First-principles data

With r²SCAN, we obtain for an O atom (bonded to 1 Ga and 2 Zn; 2.07 Å from the defect) at interstitial H (charge +1; as a hydroxyl; nearest metals Zn at 2.3 Å, Zn at 2.5 Å, Zn at 2.5 Å, In at 2.6 Å and Ga at 2.7 Å) in amorphous In-Ga-Zn-O (In:Ga:Zn = 1:1:4) (remark: not checked against measurements; a learned potential made the glass; without the cell's charged background, about 0.2 eV higher per unit of positive charge; with the core hole its sign may differ) an O 1s BE shift (initial state only) vs. mean O BE of the defect-free film of -0.08 eV and a defect-induced initial-state shift in the O 1s binding energy of the same atom of 0.05 eV. With PBE0-D3(BJ)//ωB97X-D3(BJ), we obtain for the gas-phase oxidative addition of SiH4 to Ir(Me-amd)(CO)2 to give IrH(Me-amd)(SiH3)(CO)2 (Me-amd: N,N'-dimethylacetamidinate) (remark: the same calculation in ωB97M-V missed its lab check on transition metals' reaction enthalpies) a ΔH_rxn at 298 K of -57.7 kJ mol⁻¹. Calculations on an isolated slab with 7 metal-atom layers built from bulk ferroelectric Pca21 Hf0.5Zr0.5O2 in the (110) orientation ([001] polar axis, Hf and Zr on alternating atomic planes, pristine surfaces) with r2SCAN+rVV10 (remark: not checked against measurements) yield a layer-resolved ECoN, cation layer 1 from the higher-E_vac surface of 4.5, a layer-resolved ECoN, cation layer 2 from the higher-E_vac surface of 6.6, a layer-resolved ECoN, cation layer 3 from the higher-E_vac surface of 6.7, a layer-resolved ECoN, cation layer 4 from the higher-E_vac surface of 6.8, a layer-resolved ECoN, cation layer 5 from the higher-E_vac surface of 6.9 and a layer-resolved ECoN, cation layer 6 from the higher-E_vac surface of 6.6. With r²SCAN, we obtain for a hydroxyl's H at interstitial H (charge +1) in a-InGaZnO4 cooled at a rate of 3 × 10¹² K/s (remark: such values missed their lab check, which had only other elements; a learned potential made the glass; some sites include a lasting rearrangement of the glass) an average absolute value of C_Q(²H) across 26 sites of 0.234 MHz, a ²H nuclear quadrupole coupling constant C_Q (absolute value, minimum over 26 sites) of 0.145 MHz, a largest absolute ²H quadrupole coupling constant C_Q among 26 sites of 0.299 MHz, a 1σ scatter of absolute ²H C_Q values over 26 sites of 0.040 MHz, an average absolute value of C_Q(²H) across the 4 O–H sites whose O has 2 In and 1 Zn bonded neighbors of 0.270 MHz and an average absolute value of C_Q(²H) across the 3 O–H sites whose O has 1 In and 1 Ga bonded neighbors of 0.210 MHz. With rev-vdW-DF2, we obtain for SiF2CH3(ads) on the mixed Mo–Si termination of tetragonal MoSi2(110) a net atoms-in-molecules (AIM) charge of the adsorbate of -0.30 e, a ΔWF on adsorption, 1.25 nm² per adsorbate of 0.50 eV and a highest harmonic vibrational frequency of the adsorbate of 3017 1/cm. Calculations on the gas-phase dissociation RuH2(CO)4 → RuH2(CO)3 + CO with ωB97M-V//ωB97X-D3(BJ) (remark: not checked against measurements) yield a dissociation energy at 0 K of 1.51 eV. With RPBE//rev-vdW-DF2, we obtain for Si3H8* → SiH3SiHSiH3* + H* on Si-terminated C54-TiSi2(111) with 10.3 Cl/nm² preadsorbed (slab area 1.36 × 10⁻¹⁴ cm² per cell) (remark: the layer has a lower arrangement that the search missed; the surface itself rearranges; counts from the reactant's rearranged layer; the top may be too high, as its layer is in a higher form than the reactant's; may include a further rebuilding of the surface) an energy of the activated complex relative to the reactant in the gas phase of 3.16 eV. With transition-state theory on r2SCAN+rVV10, we obtain for the reaction [C5H7O2]* + Ru(cymene)(chd) → [C5H7O2]Ru(cymene)* + chd (Ru(cymene)(chd) = (1,3-cyclohexadiene)(p-cymene)ruthenium) at a full inhibitor layer of acetylacetone (enol) (bound by Hacac + NH2* → C5H7O2* + NH3; 3.4 per nm²), less one molecule per cell, on amorphous Si3N4, surface groups: 4.3 NH2/nm² + 4.3 NH/nm² (in-plane cell area 1.16 nm², pressure of the gas 10 Pa) (remark: not checked against measurements; from a constrained structure, not a true saddle; its edge-sharing tetrahedra may be unusually reactive; one patch of a glass that a learned potential made; the products lie above the transition state; the slab has a lower form; with estimated vibrations) a base-10 logarithm of the reactive sticking coefficient, 250 °C of -24.5. Calculations on Si at the Se position (Si_{Se}) in As1 Ge1 Se1 (space group #52) (Δμi = 0 for all elements, relative to the elemental phases) with r2SCAN+rVV10 with HSE06 band edges (remark: not checked against measurements) yield a formation energy (EF = Eg/2) of 2.39 eV and an energetically most favorable charge state, Fermi level halfway between VBM and CBM of 0.00 e. Calculations on the reaction Co(PF3)* → Co* + PF3* on Co/Si-terminated CoSi(100) precovered with 15.4 Si per nm² (slab area 1.17 × 10⁻¹⁴ cm² per cell) with RPBE//rev-vdW-DF2 (remark: the barrier may be too high, as the path starts above the reactants' lowest state; the surface itself rearranges) yield a transition-state energy relative to that on the clean surface, both referenced to the gas phase of -0.33 eV. With r²SCAN, we obtain for Cl on C's site in 3C-SiC (space group F-43m) (charge +1) a diagonal element of the isotropic on-site force-constant matrix of Cl of 9.5 eV/Å². Calculations on the reaction Al(acac)* → Al* + acac* on Mo(110) (acac: acetylacetonate) with r2SCAN+rVV10//rev-vdW-DF2 (remark: this method puts whole depositions too far uphill) yield a reaction energy E_rxn, non-interacting separate adsorbates of 0.26 eV. With harmonic transition-state theory on rev-vdW-DF2, we obtain for the dissociation of adsorbed CH3CH(CH3)CHC(CH3)CH3 into adsorbed CH3C(CH3)CHC(CH3)CH3 and H on Ru(0001) (remark: this method missed its lab check on barriers) a 200 °C forward rate constant, log10(k/s⁻¹) of 12.1, a 300 °C forward rate constant, log10(k/s⁻¹) of 12.3, a 400 °C forward rate constant, log10(k/s⁻¹) of 12.5, a log10 kb (s⁻¹ per site, unit coverages) at 300 °C of 6.5 and a base-10 logarithm of the reactive sticking coefficient at 300 °C of 0.0. With ωB97M-V/SMD//B3LYP-D4, we obtain for the aqueous cleavage of the Si-N bond of Si(NH2)3-NHSiH3 (a cluster model of silicon nitride) by water (helped by acetic acid) (associative pathway, 3 additional explicit waters, etchant concentration 1 mol/L) (remark: this method missed its lab check; ωB97M-V's Si-N barriers are far below those from measured etch rates) an activation free energy at 25 °C (largest rise from the reactants or any earlier minimum) of 25.3 kJ mol⁻¹, a log₁₀(k_TST/s⁻¹) per bond (25 °C, [etchant] = 1 M) of 8.4 and a log_10 of the per-bond second-order Eyring rate constant (M⁻¹ s⁻¹) at 25 °C in the dilute limit of 8.4. Calculations on SiH3 on the (111) surface of rhodium precovered with 4.0 chlorine atoms per nm² (slab area 1.01 × 10⁻¹⁴ cm² per cell) with RPBE//rev-vdW-DF2 (remark: the same calculation in rev-vdW-DF2 missed its lab check on clean surfaces; an adsorbed state may be short-lived) yield an E_form using SiH4 gas and H2 gas as references of -1.12 eV. Calculations on the reaction cyclo[C(CH2CH3)(SiH2)CHCHCHCH]* → (EtCp)* + SiH2* on Ru/Si-terminated CsCl-type RuSi(110) with RPBE//rev-vdW-DF2 (remark: not checked against measurements) yield a reaction energy E_rxn, non-interacting separate adsorbates of 0.38 eV.